Calculated properties

When a neutral zinc-site vacancy (V_Zn) (site 4 of 6) in Mg3Zn8Ga in Cm (cell size N_atoms = 36) is calculated with PBEsol, the density of states within about 0.4 eV of the Fermi energy is 0.298 states/eV per atom.
We ran rev-vdW-DF2 on a 2D sheet of CBiO3 in R-3m (layer number N = 1) and found that its EA is 3.19 eV.
When Fr2TlRhF6 in Fm-3m is calculated with PET-MAD-S 1.6 (machine-learned potential), the minimum optical phonon frequency ω_min at the Γ point (imaginary modes negative) is 58.61 1/cm.
When a chromium-on-molybdenum substitution (Cr_Mo) in cubic perovskite BaMoO3 in Pm-3m (substituted fraction x = 1/8) is calculated with PBEsol (remark: doubtful), the total spin moment per cell is 3.125 μ_B.